DFT results

| Crystal | Symmetry | Functional | Result | measured |
|---|---|---|---|---|
| orthorhombic Ga3AsS3 | Pmn21, no. 31 | Boltzmann equation in r2SCAN+rVV10 | relative coherence contribution to the lattice thermal conductivity at room temperature (BTE, r2SCAN) 0.99 %; max/min LTC anisotropy at room temperature (DFT-r2SCAN + BTE) 3.84; 300 K lattice thermal conductivity (LTC) in the lowest-κ direction from r2SCAN Boltzmann transport calculations 4.76 W/(m·K); average phonon linewidth-to-frequency ratio at room temperature from the Boltzmann transport equation with r2SCAN 0.95 %; average lattice thermal conductivity at room temperature (r2SCAN+rVV10) 10.7 W/(m·K) | - |
| tetragonal MgBeTe2 | I-42d, no. 122 | Boltzmann equation in r2SCAN+rVV10 | relative coherence contribution to the lattice thermal conductivity at room temperature (BTE, r2SCAN) 0.73 %; max/min LTC anisotropy at room temperature (DFT-r2SCAN + BTE) 1.13; 300 K lattice thermal conductivity (LTC) in the lowest-κ direction from r2SCAN Boltzmann transport calculations 14.18 W/(m·K); average phonon linewidth-to-frequency ratio at room temperature from the Boltzmann transport equation with r2SCAN 0.49 %; directionally averaged lattice thermal conductivity κ_L at room temperature from the r2SCAN phonon BTE 15.38 W/(m·K); r²SCAN+rVV10 κ_l,avg at room temperature and grain size d = 20 nm 3.1 W/(m·K) | - |
| monoclinic Ag2In2Te3Se | C2, no. 5 | Boltzmann equation in r2SCAN+rVV10 | relative coherence contribution to the lattice thermal conductivity at room temperature (BTE, r2SCAN) 8.41 %; max/min LTC anisotropy at room temperature (DFT-r2SCAN + BTE) 1.09; 300 K lattice thermal conductivity (LTC) in the lowest-κ direction from r2SCAN Boltzmann transport calculations 1.07 W/(m·K); average phonon linewidth-to-frequency ratio at room temperature from the Boltzmann transport equation with r2SCAN 6.15 %; directionally averaged lattice thermal conductivity κ_L at room temperature from the r2SCAN phonon BTE 1.11 W/(m·K) | - |
| monoclinic CdSb2 | P21/c, no. 14 | Boltzmann equation in r2SCAN+rVV10 | relative coherence contribution to the lattice thermal conductivity at room temperature (BTE, r2SCAN) 4.22 %; max/min LTC anisotropy at room temperature (DFT-r2SCAN + BTE) 1.48; 300 K lattice thermal conductivity (LTC) in the lowest-κ direction from r2SCAN Boltzmann transport calculations 2.17 W/(m·K); average phonon linewidth-to-frequency ratio at room temperature from the Boltzmann transport equation with r2SCAN 2.03 %; directionally averaged lattice thermal conductivity κ_L at room temperature from the r2SCAN phonon BTE 2.58 W/(m·K) | - |
| α-Al2O3 | R-3c, no. 167 | Boltzmann equation in r2SCAN | relative coherence contribution to the lattice thermal conductivity at room temperature (BTE, r2SCAN) 1.71 %; max/min LTC anisotropy at room temperature (DFT-r2SCAN + BTE) 1.10; 300 K lattice thermal conductivity (LTC) in the lowest-κ direction from r2SCAN Boltzmann transport calculations 34.67 W/(m·K); average phonon linewidth-to-frequency ratio at room temperature from the Boltzmann transport equation with r2SCAN 0.73 %; directionally averaged lattice thermal conductivity κ_L at room temperature from the r2SCAN phonon BTE 35.85 W/(m·K) | thermal conductivity = 30 W/(m K) (hexagonal) |
| orthorhombic Ge7Se | Cmcm, no. 63 | Boltzmann equation in r2SCAN+rVV10 | relative coherence contribution to the lattice thermal conductivity at room temperature (BTE, r2SCAN) 1.14 %; mean relative phonon linewidth at room temperature (r2SCAN) 0.6 % | - |
| Zn2PtO4 | P2/c | Boltzmann equation in r2SCAN | relative coherence contribution to the lattice thermal conductivity at room temperature (BTE, r2SCAN) 2.28 %; max/min LTC anisotropy at room temperature (DFT-r2SCAN + BTE) 1.54; 300 K lattice thermal conductivity (LTC) in the lowest-κ direction from r2SCAN Boltzmann transport calculations 13.70 W/(m·K); average phonon linewidth-to-frequency ratio at room temperature from the Boltzmann transport equation with r2SCAN 1.44 %; r2SCAN direction-averaged lattice thermal conductivity κ_L at room temperature 17.1 W/(m·K) | - |
| monoclinic CaHfSi2O7 | C2, no. 5 | Boltzmann equation in r2SCAN | relative coherence contribution to the lattice thermal conductivity at room temperature (BTE, r2SCAN) 12.46 %; max/min LTC anisotropy at room temperature (DFT-r2SCAN + BTE) 1.68; 300 K lattice thermal conductivity (LTC) in the lowest-κ direction from r2SCAN Boltzmann transport calculations 2.34 W/(m·K); average phonon linewidth-to-frequency ratio at room temperature from the Boltzmann transport equation with r2SCAN 3.71 %; r2SCAN direction-averaged lattice thermal conductivity κ_L at room temperature 3 W/(m·K) | - |
| trigonal Cs4BaSr3Sb3AsO12 | P3, no. 143 | Boltzmann equation in r2SCAN | relative coherence contribution to the lattice thermal conductivity at room temperature (BTE, r2SCAN) 19.03 %; max/min LTC anisotropy at room temperature (DFT-r2SCAN + BTE) 2.69; 300 K lattice thermal conductivity (LTC) in the lowest-κ direction from r2SCAN Boltzmann transport calculations 0.50 W/(m·K); average phonon linewidth-to-frequency ratio at room temperature from the Boltzmann transport equation with r2SCAN 3.90 %; r2SCAN direction-averaged lattice thermal conductivity κ_L at room temperature 1.07 W/(m·K) | - |
| 2H-WSe2 | - | Boltzmann equation in r2SCAN+D4 | relative coherence contribution to the lattice thermal conductivity at room temperature (BTE, r2SCAN) 0.09 %; average lattice thermal conductivity at room temperature (r2SCAN+rVV10) 38.8 W/(m·K); average phonon linewidth-to-frequency ratio at room temperature from the Boltzmann transport equation with r2SCAN 0.22 %; 300 K lattice thermal conductivity (LTC) in the lowest-κ direction from r2SCAN Boltzmann transport calculations 2.24 W/(m·K); max/min LTC anisotropy at room temperature (DFT-r2SCAN + BTE) 25.54 | thermal conductivity = 2 W/(m K) (along c, bulk) |
| beta-Ga2Se3 | Cc, no. 9 | Boltzmann equation in r2SCAN | relative coherence contribution to the lattice thermal conductivity at room temperature (BTE, r2SCAN) 1.59 %; max/min LTC anisotropy at room temperature (DFT-r2SCAN + BTE) 1.45; 300 K lattice thermal conductivity (LTC) in the lowest-κ direction from r2SCAN Boltzmann transport calculations 4.43 W/(m·K); average phonon linewidth-to-frequency ratio at room temperature from the Boltzmann transport equation with r2SCAN 0.98 %; r2SCAN direction-averaged lattice thermal conductivity κ_L at room temperature 5.3 W/(m·K) | Ga2Se3 (α, F-43m): thermal conductivity = 0.51 W/(m K) (300 K) |
| monoclinic AgScTe2 | C2/m, no. 12 | Boltzmann equation in r2SCAN | relative coherence contribution to the lattice thermal conductivity at room temperature (BTE, r2SCAN) 13.27 %; max/min LTC anisotropy at room temperature (DFT-r2SCAN + BTE) 1.48; 300 K lattice thermal conductivity (LTC) in the lowest-κ direction from r2SCAN Boltzmann transport calculations 0.90 W/(m·K); average phonon linewidth-to-frequency ratio at room temperature from the Boltzmann transport equation with r2SCAN 6.56 %; directionally averaged lattice thermal conductivity κ_L at room temperature from the r2SCAN phonon BTE 1.16 W/(m·K) | - |